A complex of a hydrogen interstitial defect and an oxygen vacancy defect in baddeleyite-type HfO<sub>2</sub> (charge -2, spin 1/2, on the O site with 4 Hf at a mean 2.20 Å, about C1 symmetry, nucleus: Hf with 7 O at 2.05 to 2.33 Å and 1 H at 2.49 Å, 5.67 Å from the atom with the most spin) was studied in HSE06 (remark: hardly checked against measurements for such a metal; the orbital term is left out, and may be large; the isotropic part lacks core polarization), where its smallest-magnitude principal value of the ¹⁷⁷Hf hyperfine tensor equals 11.2 MHz, its intermediate-magnitude principal value of the ¹⁷⁷Hf hyperfine tensor equals 11.6 MHz and its principal component of A(¹⁷⁷Hf) with the largest absolute value equals 12.0 MHz.